{"formula": "MgHfPd2", "sg": "Fm-3m", "xc": "BEEF-vdW", "ΔE_f [eV/atom]": -0.68}
{"formula": "Mo2Au", "sg": "Fmmm", "xc": "HSE", "calculated electronic band gap [eV]": 0.00}
{"formula": "Zr2ZnAl3", "sg": "R-3m", "xc": "GAM", "ΔE_f [eV/atom]": -0.54}
{"formula": "RbTlCuAuI4", "sg": "C2", "case": "+1% uniaxial strain along [100]", "xc": "HSE12s", "remark": "without LO-TO splitting", "highest phonon wavenumber at q = 0 (without LO–TO splitting) [cm^-1]": 239}
{"formula": "FrCsPb2F6", "sg": "Fm-3m", "xc": "GGA-PBEsol", "remark": "doubtful: the cell and its end members may not have kept one structure", "enthalpy of mixing ΔH_mix from the Pm-3m end members FrPbF3 and CsPbF3 [meV atom⁻¹]": 0.105}
{"formula": "Ti2CoAl3", "sg": "R-3m", "case": "on the lattice of Ti2AgAl3", "xc": "TM", "density of states within about 0.2 eV of the Fermi energy [states/eV per atom]": 1.025}
{"formula": "FeCd2Ag", "sg": "P4/mmm", "xc": "r²SCAN", "elastic stiffness c12 [GPa]": 38.68, "elastic stiffness c13 [GPa]": 79.40, "elastic stiffness c33 [GPa]": 110.0, "elastic stiffness c44 [GPa]": 14.96, "maximum local spin moment [μB]": 3.023, "ν (Hill average)": 0.407}
{"formula": "2H-BaNiO3", "sg": "P63/mmc", "case": "-1.5% biaxial strain in the (10-10) plane", "xc": "HSE", "calculated electronic band gap [eV]": 3.16}
{"formula": "WMo3Se4Te4", "sg": "P3m1", "case": "strained +3.38% in shear between [1-100] and [11-20]", "xc": "rVV10", "remark": "without LO-TO splitting", "highest phonon wavenumber at q = 0 (without LO–TO splitting) [cm^-1]": 317}
{"formula": "Zr2HfN", "sg": "Immm", "xc": "GGA-PBEsol", "lowest optical phonon frequency at Γ (imaginary shown as negative) [cm^-1]": 129.8, "electron-phonon interaction constant lambda": 0.364, "electron mean free path at 300 K [nm]": 5.446}
{"formula": "IrCu3", "sg": "P6_3/mmc", "xc": "MACE-MPA-0 (machine-learned potential)", "remark": "without LO-TO splitting", "highest phonon wavenumber at q = 0 (without LO–TO splitting) [cm^-1]": 224}
{"formula": "RbTlBa2Br6", "sg": "R3", "xc": "GGA-PBEsol", "elastic stiffness c33 [GPa]": 14.82, "elastic stiffness c44 [GPa]": 4.78, "ν (Hill average)": 0.385, "aggregate compressional wave velocity V_P [km/s]": 2.248, "polycrystalline shear wave velocity [km/s]": 0.972, "Debye temperature from elastic constants [K]": 93.85}